First-principles data

potassium calcium arsenide KCaAs [P4/nmm] by r2SCAN+rVV10 with independent particles and r2SCAN+rVV10's gap, where absorption reaches 1 per μm (remark: by direct transitions alone, 0.23 eV above the indirect gap) -> E(α = 1 μm⁻¹) 2.17 eV
Cs2PoI6 [Fm-3m] by r2SCAN+rVV10 with independent particles and r2SCAN+rVV10's gap, where absorption reaches 1 per μm (remark: by direct transitions alone, 0.34 eV above the indirect gap) -> E(α = 1 μm⁻¹) 2.03 eV
CdLuCCl [P-3m1], gap: own, wavelength: 589, thickness: 500 by r2SCAN+rVV10 with independent particles and r2SCAN+rVV10's gap, where absorption reaches 1 per μm -> E(α = 1 μm⁻¹) 1.80 eV
calcium lutetium silver sulfide CaLuAgS3 [C2/m], gap: HSE06, wavelength: 589, thickness: 500 by PBEsol with independent particles and HSE06's gap, where absorption reaches 1 per μm (remark: by direct transitions alone, 0.81 eV above the indirect gap) -> E(α = 1 μm⁻¹) 2.34 eV
Li2TiTe3 [C2/m], gap: HSE06, wavelength: 589, thickness: 500 by r2SCAN with independent particles and HSE06's gap, where absorption reaches 1 per μm (remark: by direct transitions alone, 0.22 eV above the indirect gap) -> E(α = 1 μm⁻¹) 0.83 eV
cubic SrGeO3 by r2SCAN with independent particles and r2SCAN's gap, where absorption reaches 1 per μm (remark: by direct transitions alone, 0.79 eV above the indirect gap) -> E(α = 1 μm⁻¹) 1.74 eV
paraelectric SbSI by an independent-particle absorption spectrum (r2SCAN, shifted to HSE06's gap) (remark: by direct transitions alone, 0.14 eV above the indirect gap) -> E(α = 1 μm⁻¹) 2.34 eV
indium gallium selenide InGa3Se4 [R3m], gap: HSE06, wavelength: 589, thickness: 500 by r2SCAN+rVV10 with independent particles and HSE06's gap, where absorption reaches 1 per μm -> E(α = 1 μm⁻¹) 1.76 eV
potassium lithium niobium sulfide KLi2NbS4 [I-42m] by an independent-particle absorption spectrum (r2SCAN+D3, shifted to HSE06's gap) -> E(α = 1 μm⁻¹) 3.04 eV, ε∞ (IPA) 5.03, variation of the optical absorption onset with polarisation 0.09 eV, calculated blueshift of the optical absorption onset from the electronic band gap 0.01 eV
δ-ZnCl2 by r2SCAN+D4 with independent particles and r2SCAN+D4's gap, where absorption reaches 1 per μm -> E(α = 1 μm⁻¹) 4.73 eV
Ga4SeS3 [R3m] by r2SCAN+rVV10 with independent particles and HSE06's gap, where absorption reaches 1 per μm -> E(α = 1 μm⁻¹) 2.51 eV
barium copper indium sulfide BaCuInS3 [Cmcm] by r2SCAN with independent particles and HSE06's gap, where absorption reaches 1 per μm -> E(α = 1 μm⁻¹) 1.58 eV
AgWO3(OH)·H2O [P2_1], gap: HSE06, wavelength: 589, thickness: 500 by r2SCAN+rVV10 with independent particles and HSE06's gap, where absorption reaches 1 per μm (remark: 0.49 eV above the gap) -> E(α = 1 μm⁻¹) 3.57 eV
gallium selenide GaSe [P-3m1] by r2SCAN+rVV10 with independent particles and HSE06's gap, where absorption reaches 1 per μm -> E(α = 1 μm⁻¹) 1.93 eV
Ti3Ba8SiS16 [Cm] by r2SCAN with independent particles and HSE06's gap, where absorption reaches 1 per μm (remark: by direct transitions alone, 0.12 eV above the indirect gap) -> E(α = 1 μm⁻¹) 3.60 eV
zinc-blende AlP [F-43m] by r2SCAN with independent particles and HSE06's gap, where absorption reaches 1 per μm (remark: by direct transitions alone, 1.92 eV above the indirect gap) -> E(α = 1 μm⁻¹) 4.21 eV
NbOClF [C2] by r2SCAN+rVV10 with independent particles and HSE06's gap, where absorption reaches 1 per μm (remark: by direct transitions alone, 0.27 eV above the indirect gap) -> E(α = 1 μm⁻¹) 2.00 eV
Rb3SeS2 [P-62m] by r2SCAN+rVV10 with independent particles and HSE06's gap, where absorption reaches 1 per μm (remark: by direct transitions alone, 1.44 eV above the indirect gap) -> E(α = 1 μm⁻¹) 3.56 eV
CdSiP2 [I-42d] by r2SCAN+rVV10 with independent particles and HSE06's gap, where absorption reaches 1 per μm (remark: 0.73 eV above the gap) -> E(α = 1 μm⁻¹) 2.70 eV
PdIBr [P2_1/c] by an independent-particle absorption spectrum (r2SCAN+rVV10, shifted to HSE06's gap) -> E(α = 1 μm⁻¹) 1.81 eV, ε∞ (IPA) 10.53, variation of the optical absorption onset with polarisation 0.12 eV, calculated blueshift of the optical absorption onset from the electronic band gap 0.07 eV
sodium silver telluride NaAg3Te4 [Pnma] by r2SCAN+rVV10 with independent particles and HSE06's gap, where absorption reaches 1 per μm (remark: by direct transitions alone, 0.30 eV above the indirect gap) -> E(α = 1 μm⁻¹) 1.28 eV
alpha-SnSe by r2SCAN with independent particles and G0W0's gap, where absorption reaches 1 per μm (remark: by direct transitions alone, 0.19 eV above the indirect gap) -> E(α = 1 μm⁻¹) 1.10 eV
technetium zinc gallium silicide Tc5ZnGa3Si6 [P1], gap: G0W0, wavelength: 589, thickness: 500 by r2SCAN with independent particles and G0W0's gap, where absorption reaches 1 per μm -> E(α = 1 μm⁻¹) 0.73 eV
GeSeS [Pmmn] by r2SCAN+rVV10 with independent particles and r2SCAN+rVV10's gap, where absorption reaches 1 per μm (remark: by direct transitions alone, 0.83 eV above the indirect gap) -> E(α = 1 μm⁻¹) 1.25 eV